Computed values

Within PET-OMAD-S (machine-learned potential), the (100) facet of GeSi3 (Fmm2) (5.8 Å film, hydrogen-capped) is found to have a surface energy relative to the bulk and H2 molecules of 0.203 J/m². Within WC, the (010) surface of GeSi5 (Imm2) (11.6 Å film, hydrogen-capped) (remark: doubtful: it includes the strain energy of another functional's geometry) is found to have a surface energy relative to the bulk and H2 molecules of 0.114 J/m². Within PBEsol+D3, the (110) facet of 3C-SiC (F-43m) (9.3 Å film, hydrogen-capped) (remark: doubtful: it includes the strain energy of another functional's geometry) is found to have a surface energy relative to the bulk and H2 molecules of 0.037 J/m². Within MACE-MPA-0 (machine-learned potential), the (001) facet of SiSn (Pmma) (12.1 Å film, hydrogen-capped) is found to have a surface energy relative to the bulk and H2 molecules of 0.874 J/m². Within PET-OMAD-S (machine-learned potential), the (010) facet of SnSi2Ge3 (Imm2) (6.1 Å film, hydrogen-capped) is found to have a surface energy relative to the bulk and H2 molecules of 0.222 J/m². Within r²SCAN, the (11-20) facet of SnSi3 (R3m) (6.1 Å film, hydrogen-capped) is found to have a surface energy relative to the bulk and H2 molecules of 0.124 J/m². The (001) surface of diamond-cubic Ge (Fd-3m) (8.5 Å film, hydrogen-capped) was studied in LDA, where its surface energy relative to the bulk and H2 molecules equals 0.276 J/m². The (010) facet of SnGe2C3 (Imm2) (5.0 Å film, hydrogen-capped) was studied in GGA-PBE (remark: doubtful: it includes the strain energy of another functional's geometry), where its surface energy relative to the bulk and H2 molecules equals -0.333 J/m². Within GGA-PBE, the (001) facet of SiGe (Pmma) (16.8 Å film, hydrogen-capped) is found to have a surface energy relative to the bulk and H2 molecules of 0.683 J/m². The (001) facet of BC8 Si (13.3 Å film, hydrogen-capped) was studied in PET-OMat-S (machine-learned potential), where its surface energy relative to the bulk and H2 molecules equals 0.025 J/m². The (001) facet of diamond cubic Sn (11.4 Å film, hydrogen-capped) was studied in SevenNet-0 (machine-learned potential), where its surface energy relative to the bulk and H2 molecules equals 0.691 J/m². Within LDA, the (11-20) facet of Sn2GeSi (R3m) (4.3 Å film, hydrogen-capped) (remark: doubtful: it includes the strain energy of another functional's geometry) is found to have a surface energy relative to the bulk and H2 molecules of 0.188 J/m². Within GGA-PBEsol, the (11-20) surface of Ge2Si (P3m1) (7.9 Å film, hydrogen-capped) is found to have a surface energy relative to the bulk and H2 molecules of 0.286 J/m². Within LAK, the (111) facet of cubic diamond (C) (12.4 Å film, hydrogen-capped) (remark: doubtful: it includes the strain energy of another functional's geometry) is found to have a surface energy relative to the bulk and H2 molecules of -1.188 J/m². Within PET-OMat-S (machine-learned potential), the (11-20) facet of Ge3Si (R3m) (6.0 Å film, hydrogen-capped) is found to have a surface energy relative to the bulk and H2 molecules of 0.196 J/m². The (0001) facet of SnGe (R-3m) (14.4 Å film, hydrogen-capped) was studied in GGA-PBE, where its surface energy relative to the bulk and H2 molecules equals 0.419 J/m².